Calculated properties

Q: What does DFT-LDA give for BaTiO3 (perovskite) (Cm phase, (110) film biaxially strained by +2%, pseudocubic setting with a ≤ b) (remark: not checked against measurements; the cell is polar, so this may be a frozen ferroelectric's response)?
A: The ionic polarization calculated from formal charges is 24.9 μC cm⁻².